Simulation summary

| compound | symmetry | theory | result |
|---|---|---|---|
| KLiSeF6 | P312 | r2SCAN with spin–orbit coupling | spin-orbit-induced spin splitting in the valence band 3 meV; spin splitting Δ_CB 0.00 meV; spin-splitting parameter α of the conduction band 0.08 eV Å |
| SrHf(PO4)2 | P-3 | r2SCAN with spin–orbit coupling | spin-orbit-induced spin splitting in the valence band 0.00 meV; linear spin-splitting coefficient for holes 0.00 eV Å; spin splitting Δ_CB 0.00 meV; spin-splitting parameter α of the conduction band 0.00 eV Å |
| AgIr(SO4)2 | C2/m | r2SCAN with spin–orbit coupling | spin-orbit-induced spin splitting in the valence band 0.00 meV; linear spin-splitting coefficient for holes 0.00 eV Å; spin splitting Δ_CB 0.00 meV; spin-splitting parameter α of the conduction band 0.00 eV Å |
| C3H10NI | P21/m | r2SCAN with spin–orbit coupling | spin-orbit-induced spin splitting in the valence band 0.00 meV; linear spin-splitting coefficient for holes 0.00 eV Å; spin splitting Δ_CB 0.00 meV; spin-splitting parameter α of the conduction band 0.00 eV Å |
| In(SH)S | Pmn21 | r2SCAN with spin–orbit coupling | spin-orbit-induced spin splitting in the valence band 20 meV; spin splitting Δ_CB 0.00 meV |
| LaAgAsF | P4/nmm | r2SCAN with spin–orbit coupling | spin-orbit-induced spin splitting in the valence band 0.00 meV; linear spin-splitting coefficient for holes 0.00 eV Å; spin splitting Δ_CB 0.00 meV; spin-splitting parameter α of the conduction band 0.00 eV Å |
| SiHTe | C2/m | r2SCAN with spin–orbit coupling | spin-orbit-induced spin splitting in the valence band 0.00 meV; linear spin-splitting coefficient for holes 0.00 eV Å; spin splitting Δ_CB 0.00 meV; spin-splitting parameter α of the conduction band 0.00 eV Å |
| Ca2BiSbO6 | P21/m | r2SCAN with spin–orbit coupling | spin-orbit-induced spin splitting in the valence band 0.00 meV; linear spin-splitting coefficient for holes 0.00 eV Å; spin splitting Δ_CB 0.00 meV; spin-splitting parameter α of the conduction band 0.00 eV Å |
| AgNbO3 (silver niobium oxide) | R3c | r2SCAN with spin–orbit coupling | spin-orbit-induced spin splitting in the valence band 51 meV; spin splitting Δ_CB 0.00 meV; spin-splitting parameter α of the conduction band 0.08 eV Å |
| NH4Ga(NH3)F4 | C2/m | r2SCAN with spin–orbit coupling | spin-orbit-induced spin splitting in the valence band 0.00 meV; linear spin-splitting coefficient for holes 0.00 eV Å; spin splitting Δ_CB 0.00 meV; spin-splitting parameter α of the conduction band 0.00 eV Å |
| Ag2TiGeO5 | Cmc21 | r2SCAN with spin–orbit coupling | spin-orbit-induced spin splitting in the valence band 47 meV; spin splitting Δ_CB 0.00 meV |
| NaCuSnS3 (sodium copper tin sulfide) | P21/m | r2SCAN with spin–orbit coupling | spin-orbit-induced spin splitting in the valence band 0.00 meV; linear spin-splitting coefficient for holes 0.00 eV Å; spin splitting Δ_CB 0.00 meV; spin-splitting parameter α of the conduction band 0.00 eV Å |